Calculated properties

Crystal & Symmetry & System & Functional & Remark & Result \\
\hline
WC-type ZrSe & - & - & HSE12s & - & N(E) within ~0.4 eV of E_F 0.098 states/eV per atom \\
ZrTiFe2Ir2Ga2 & P-4m2 & - & PBEsol & - & N(E) within ~0.4 eV of E_F 0.355 states/eV per atom \\
enargite-type Cu3SbS4 & - & selenium incorporated on the sulfur sublattice (Se_S) (site 2 of 3), 1 in 16 & HSE06 & - & N(E) within ~0.4 eV of E_F 0.008 states/eV per atom \\
monoclinic ScZr5N6 & C2/m, #12 & tin incorporated on the zirconium sublattice (Sn_Zr) (site 3 of 3), 1 in 15 & PBEsol & - & N(E) within ~0.4 eV of E_F 0.297 states/eV per atom \\
tetragonal copper bismuthate & I4/mmm, #139 & indium incorporated on the copper sublattice (In_Cu), 1 in 5 & r2SCAN+D3(BJ)-ATM & - & N(E) within ~0.4 eV of E_F 0.075 states/eV per atom \\
hexagonal Nb2WAlC2 & P63mc, #186 & - & OFR2 & - & N(E) within ~0.4 eV of E_F 0.403 states/eV per atom \\
tetragonal ordered Mg1.5Zn0.5Au & P4/mmm, #123 & neutral vacant magnesium site (Vac_Mg) (next to 4 Au, 6 Mg and 4 Zn), 24-atom cell & PBEsol & - & N(E) within ~0.4 eV of E_F 0.281 states/eV per atom \\
cubic ScMnFe4 & F-43m, #216 & molybdenum incorporated on the iron sublattice (Mo_Fe), 3.12% Mo & r²SCAN & doubtful & N(E) within ~0.4 eV of E_F 1.018 states/eV per atom; spin polarization near the Fermi level -52.87 %; total magnetization of the cell 96.5 Bohr magnetons; largest on-site spin moment 3.814 Bohr magnetons \\
tetragonal LaMnNP & P4/nmm, #129 & barium incorporated on the lanthanum sublattice (Ba_La), 1 in 8 & PBEsol & - & N(E) within ~0.4 eV of E_F 0.425 states/eV per atom; spin polarization near the Fermi level -12.27 %; total magnetization of the cell 11.72 Bohr magnetons; largest on-site spin moment 1.516 Bohr magnetons \\
monoclinic Pd2NiAg3Sn2 & Pm, #6 & gold incorporated on the palladium sublattice (Au_Pd) (site 2 of 2), 1 in 8 & PBEsol & - & N(E) within ~0.4 eV of E_F 0.475 states/eV per atom \\
trigonal Ti3ZnCN & P-3m1, #164 & neutral zinc antisite on the titanium site (Zn_Ti) (next to 3 N), 48-atom cell & HISS & - & N(E) within ~0.4 eV of E_F 0.290 states/eV per atom \\
PdCr2Te4 & I41/amd & Ni substituting for Cr, 1 in 8 & PBEsol & - & N(E) within ~0.4 eV of E_F 0.494 states/eV per atom; spin polarization near the Fermi level 15.56 %; total magnetization of the cell 18.38 Bohr magnetons; largest on-site spin moment 2.916 Bohr magnetons \\
trigonal Ti2W5C3N4 & P3m1, #156 & - & HSE06 & - & N(E) within ~0.4 eV of E_F 0.272 states/eV per atom \\
güggenite (MgCu2O3) & - & iron incorporated on the magnesium sublattice (Fe_Mg), 1 in 8 & r²SCAN & doubtful: the cells may be in different spin or electronic states, so their differences needn't come from the stated change & N(E) within ~0.4 eV of E_F 0.121 states/eV per atom \\
HfTiFeIr & F-43m & neutral Hf-on-Ir antisite, 32-atom cell & r²SCAN & doubtful & N(E) within ~0.4 eV of E_F 0.599 states/eV per atom; spin polarization near the Fermi level 27.18 %; largest on-site spin moment 2.033 Bohr magnetons \\
MoRu2Ni2 & I4mm & - & PBEsol & - & N(E) within ~0.4 eV of E_F 1.229 states/eV per atom \\
Ti2Ir2Au & P4/mbm & neutral Au-on-Ir antisite, 30-atom cell & PBEsol & - & N(E) within ~0.4 eV of E_F 0.624 states/eV per atom \\
monoclinic ordered Nb5Mo0.5W0.5 & C2/m, #12 & - & HSE06 & - & N(E) within ~0.4 eV of E_F 0.998 states/eV per atom \\
trigonal Pt5SSe8Te & P3m1, #156 & neutral vacant platinum site (Vac_Pt) (site 5 of 5), 45-atom cell & rev-vdW-DF2 & - & N(E) within ~0.4 eV of E_F 0.345 states/eV per atom \\
monoclinic Hf6Ta2C5N3 & Pm, #6 & neutral vacant hafnium site (Vac_Hf) (site 6 of 6), 32-atom cell & HSE06 & - & N(E) within ~0.4 eV of E_F 0.190 states/eV per atom \\
orthorhombic RuZnCd5 & Immm, #71 & - & PBEsol & - & N(E) within ~0.4 eV of E_F 0.411 states/eV per atom; G_Hill 38.26 GPa; aggregate Young's modulus Y (VRH) 101.0 GPa; highest zone-center phonon frequency of the computed cell 209.6 1/cm; Voigt-Reuss-Hill Poisson ratio ν_VRH 0.321; longitudinal wave speed c_L in a polycrystal 4.012 km s⁻¹ \\
hexagonal HfMoS2Te2 & P-6m2, #187 & - & HLE17 & - & N(E) within ~0.4 eV of E_F 0.604 states/eV per atom \\
hexagonal CaNi5 & P6/mmm, #191 & - & LDA & - & N(E) within ~0.4 eV of E_F 1.482 states/eV per atom; spin polarization near the Fermi level -45.86 %; largest on-site spin moment 0.476 Bohr magnetons \\
tetragonal Zr2Ti2CrN5 & I4mm, #107 & neutral vacant zirconium site (Vac_Zr) (site 2 of 2), 50-atom cell & PBEsol & not the ground state & N(E) within ~0.4 eV of E_F 0.358 states/eV per atom; spin polarization near the Fermi level 2.71 %; largest on-site spin moment 2.249 Bohr magnetons \\